Computed values

[r2SCAN+SOC] trigonal AgAuIn₄ (space group P3̄m1, trigonal), superlattice with a 4 + 4 repeat: mean atomic volume = 22.8 A^3/atom
[PET-OMat-S (machine-learned potential)] tetragonal MgMnSe₂ (space group P4/nmm, tetragonal), superlattice with a 4 + 4 repeat (remark: not the ground state): mean atomic volume = 20.6 A^3/atom
[DFT (PBEsol)] monoclinic AlGa (space group C2/m, monoclinic), superlattice with a 4 + 4 repeat: mean atomic volume = 17.6 A^3/atom
[hybrid DFT (HSE06)] cubic HfNi₄Ag (space group F4̄3m, cubic): mean atomic volume = 12.9 A^3/atom